Calculated properties

compound & case & method & remark & defect-induced change in the 1s binding energy of one carbon atom 6.0 Å from the center of the defect (initial-state model, relative to the perfect crystal) [eV] & defect-induced change in the 1s binding energy of one carbon atom 6.3 Å from the center of the defect (initial-state model, relative to the perfect crystal) [eV] \\
\hline
4H-SiC & pair made of boron incorporated on the silicon sublattice and gallium incorporated on the silicon sublattice, 4H polytype, 0 charge state, Si site with 4 C neighbors at 1.89–1.90 Å & r2SCAN meta-GGA & such values missed their lab check & 0.22 & 0.19 \\